First-principles data

According to optB88-vdW, Pt2 S6 Ta1 (C2/m, monoclinic) has a cell volume per atom of 19.6 A^3/atom.